Computed values

PET-OMAD-S (machine-learned potential) predicts that Al$_{3}$Ga$_{3}$P$_{5}$As (space group P1, no. 1) has a formation energy per atom of -0.46 eV atom⁻¹.

DFT-PBEsol predicts that Ca substituting for Au in Au (space group Fm-3m) (6.25% Ca) has a length of lattice vector a of 4.113 Å, a mean dopant–neighbour distance over the 12 closest atoms of 2.929 Å and a volume change per atom of 2.300 %.